cadmium mercury zinc sulfide Cd3HgZnS5 in R3m, no. 160
functional: Stillinger-Weber (force field)
shear modulus (Hill average): 36.93 GPa
Young's modulus (Hill average): 94.28 GPa
elastic constant C11: 124.2 GPa
elastic constant C12: 44.49 GPa
elastic constant C13: 42.06 GPa
elastic constant C33: 127.2 GPa